Computed values

Formula & Space group & Theory & Total (electronic + ionic) dielectric constant \\
\hline
LiNO3 & R-3c & r²SCANh & 6.8 \\